Calculated properties

At the r²SCAN shifted to the HSE06 gap level, Na3In3SnO8 (space group R-3m) shows a RI at 589 nm (polarization ⊥ c) of 1.89 and an index of refraction along c at a wavelength of 589 nm of 1.79.

According to r²SCAN+rVV10 shifted to the HSE06 gap, monoclinic Rb₄AuI₂Br (space group P2/m) has an index of refraction at 4° to the a-axis for a wavelength of 589 nm of 1.84, a n (λ = 589 nm, E nearly ⊥ ab) of 1.85 and a refractive index along the b axis at 589 nm of 1.85.

According to r²SCAN+U shifted to the HSE06 gap, FeTi2O5 (space group C2/c) has an index of refraction at 41° to the a-axis for a wavelength of 589 nm of 2.64, a principal index of refraction at λ = 589 nm with vibration direction 20° from c of 2.77 and a refractive index along the b axis at 589 nm of 3.03.

At the r²SCAN+rVV10 shifted to the HSE06 gap level, trigonal TlSrPuBr₆ (space group P3̄1c) shows a RI at 589 nm (polarization ⊥ c) of 1.79 and an index of refraction along c at a wavelength of 589 nm of 1.77.

According to r²SCAN shifted to the HSE06 gap + SOC, rhombohedral RbBiBe₂Cl₈ (space group R3̄) has a RI at 589 nm (polarization ⊥ c) of 1.97 and an index of refraction along c at a wavelength of 589 nm of 2.00.

According to r²SCAN+U shifted to the HSE06 gap, monoclinic Co₃Mn(PO₄)₄ (space group Pm) has a refractive index along the b axis at 589 nm of 2.04, an index of refraction at 30° to the a-axis for a wavelength of 589 nm of 2.17 and a principal index of refraction at λ = 589 nm with vibration direction 30° from c of 2.27.

At the r²SCAN+rVV10 shifted to the HSE06 gap level, C24H42Br2N2S2Si2 (space group P-1) shows an index of refraction at 41° to the a-axis for a wavelength of 589 nm of 1.63, a n(589 nm) at 16° from the b axis of 1.84 and a principal index of refraction at λ = 589 nm with vibration direction 49° from c of 1.96.

According to r²SCAN shifted to the HSE06 gap + SOC, monoclinic BiInBr₆ (space group C2) has a n (λ = 589 nm, E nearly ⊥ ab) of 2.27, an index of refraction at 3° to the a-axis for a wavelength of 589 nm of 2.34 and a refractive index along the b axis at 589 nm of 2.35.

According to r²SCAN+rVV10 shifted to the HSE06 gap, rhombohedral Cs₃La₃US₈ (space group R3̄m) has a RI at 589 nm (polarization ⊥ c) of 2.14 and an index of refraction along c at a wavelength of 589 nm of 1.98.

At the r²SCAN+rVV10 shifted to the HSE06 gap level, monoclinic Mn₂SnS₆ (space group C2/m) shows a refractive index along the b axis at 589 nm of 4.12, a principal index of refraction at λ = 589 nm with vibration direction 37° from c of 3.74 and an index of refraction at 53° to the a-axis for a wavelength of 589 nm of 4.72.

At the r²SCAN+U shifted to the HSE06 gap level, Ni3PoO6 (space group R3) shows a RI at 589 nm (polarization ⊥ c) of 2.94 and an index of refraction along c at a wavelength of 589 nm of 2.88.

According to r²SCAN+U shifted to the HSE06 gap, hexagonal CoAuO₂ (space group P6₃/mmc) has a RI at 589 nm (polarization ⊥ c) of 4.58 and an index of refraction along c at a wavelength of 589 nm of 3.45.

At the r²SCAN+rVV10 shifted to the HSE06 gap level, monoclinic C₅H₉N₃O (space group P2₁/c) shows an index of refraction at 7° to the a-axis for a wavelength of 589 nm of 1.66, a refractive index along the b axis at 589 nm of 1.71 and a n (λ = 589 nm, E nearly ⊥ ab) of 1.80.

According to r²SCAN+U shifted to the HSE06 gap, monoclinic CoCr(PO₄)₂ (space group P2₁/m) has a refractive index along the b axis at 589 nm of 1.95, an index of refraction at 33° to the a-axis for a wavelength of 589 nm of 2.06 and a principal index of refraction at λ = 589 nm with vibration direction 35° from c of 2.41.

At the r²SCAN+U shifted to the HSE06 gap level, monoclinic SrCa₃V₄O₁₂ (space group Pm) shows a refractive index along the b axis at 589 nm of 2.48, a principal index of refraction at λ = 589 nm with vibration direction 16° from c of 2.98 and an index of refraction at 16° to the a-axis for a wavelength of 589 nm of 3.09.

At the r²SCAN+U+rVV10 shifted to the HSE06 gap level, monoclinic KLiFeCl₄ (space group P2₁) shows a refractive index along the b axis at 589 nm of 1.75, a principal index of refraction at λ = 589 nm with vibration direction 10° from c of 1.75 and an index of refraction at 589 nm approximately perpendicular to the bc-plane of 1.78.

At the r²SCAN shifted to the HSE06 gap + SOC level, orthorhombic RbBi₂Cl₇ (space group Cmmm) shows an index of refraction along a at a wavelength of 589 nm of 2.33, a refractive index along the b axis at 589 nm of 2.51 and an index of refraction along c at a wavelength of 589 nm of 2.91.

At the r²SCAN+U shifted to the HSE06 gap level, rhombohedral NaSr₃UO₆ (space group R3̄c) shows a RI at 589 nm (polarization ⊥ c) of 1.89 and an index of refraction along c at a wavelength of 589 nm of 1.88.

At the r²SCAN+rVV10 shifted to the HSE06 gap level, orthorhombic CsLiUSe₃ (space group Cmcm) shows an index of refraction along a at a wavelength of 589 nm of 2.40, a refractive index along the b axis at 589 nm of 2.15 and an index of refraction along c at a wavelength of 589 nm of 2.44.

At the r²SCAN shifted to the HSE06 gap + SOC level, LiLaBiH (space group P4/nmm) shows a RI at 589 nm (polarization ⊥ c) of 3.99 and an index of refraction along c at a wavelength of 589 nm of 3.48.

At the r²SCAN shifted to the HSE06 gap level, monoclinic PuTaO₄ (space group P2/c) shows a principal index of refraction at λ = 589 nm with vibration direction 14° from c of 2.09, a refractive index along the b axis at 589 nm of 2.16 and an index of refraction at 21° to the a-axis for a wavelength of 589 nm of 2.27.

At the r²SCAN shifted to the HSE06 gap level, LiGaSeS (space group Cc) shows a principal index of refraction at λ = 589 nm with vibration direction 23° from c of 2.32, a refractive index along the b axis at 589 nm of 2.34 and an index of refraction at 60° to the a-axis for a wavelength of 589 nm of 2.37.

At the r²SCAN shifted to the HSE06 gap level, GaAlP2 (space group P-4m2) shows a RI at 589 nm (polarization ⊥ c) of 3.07 and an index of refraction along c at a wavelength of 589 nm of 3.08.

At the r²SCAN shifted to the HSE06 gap level, Ba2NF (space group I41/amd) shows a RI at 589 nm (polarization ⊥ c) of 2.31 and an index of refraction along c at a wavelength of 589 nm of 2.63.

At the r²SCAN+rVV10 shifted to the HSE06 gap level, triclinic C₁₄H₆N₂O₄ (space group P1̄) shows a principal index of refraction at λ = 589 nm with vibration direction 44° from c of 1.56, a n(589 nm) at 43° from the b axis of 2.47 and an index of refraction at 45° to the a-axis for a wavelength of 589 nm of 2.67.

According to r²SCAN+rVV10 shifted to the HSE06 gap, Rb3Pb2NpS6 (space group C2/m) has a n (λ = 589 nm, E nearly ⊥ ab) of 2.49, an index of refraction at 25° to the a-axis for a wavelength of 589 nm of 2.82 and a n(589 nm) at 23° from the b axis of 2.91.

According to r²SCAN+rVV10 shifted to the HSE06 gap, monoclinic PbThF₆ (space group P2/c) has a refractive index along the b axis at 589 nm of 1.68, a principal index of refraction at λ = 589 nm with vibration direction 41° from c of 1.68 and an index of refraction at 10° to the a-axis for a wavelength of 589 nm of 1.70.

According to r²SCAN+rVV10 shifted to the HSE06 gap, triclinic C₁₄H₆BiClN₂O₄ (space group P1̄) has a principal index of refraction at λ = 589 nm with vibration direction 17° from c of 1.72, an index of refraction at 43° to the a-axis for a wavelength of 589 nm of 2.16 and a refractive index at 589 nm nearly normal to the ac plane of 2.39.

At the r²SCAN shifted to the HSE06 gap level, rhombohedral Tl₃F₄ (space group R3̄m) shows a RI at 589 nm (polarization ⊥ c) of 1.85 and an index of refraction along c at a wavelength of 589 nm of 1.86.

At the r²SCAN shifted to the HSE06 gap level, K4Au3I (space group R-3m) shows a RI at 589 nm (polarization ⊥ c) of 2.73 and an index of refraction along c at a wavelength of 589 nm of 2.69.

At the r²SCAN+rVV10 shifted to the HSE06 gap level, GaSeBr (space group Pmn21) shows an index of refraction along a at a wavelength of 589 nm of 2.39, a refractive index along the b axis at 589 nm of 2.32 and an index of refraction along c at a wavelength of 589 nm of 2.38.

According to r²SCAN shifted to the HSE06 gap, Bi2Cu5B4O14 (space group P-1) has an index of refraction at 37° to the a-axis for a wavelength of 589 nm of 1.89, a n(589 nm) at 48° from the b axis of 2.01 and a principal index of refraction at λ = 589 nm with vibration direction 45° from c of 2.08.